With SevenNet-l3i5 (machine-learned potential), we obtain for rhombohedral Ge3Si6C (R3m, rhombohedral) a lowest zone-center optical phonon frequency (negative if imaginary) of 59.23 1/cm.

Calculations on tetragonal Ba2SrCaO4 (P4/mmm, tetragonal) with LDA (VWN) (remark: doubtful: it includes the strain energy of another functional's geometry) yield an energy of mixing ΔE_mix (reference states: Sr3CaO4 and Ba3CaO4, both in space group Pm-3m) of 33.30 meV atom⁻¹.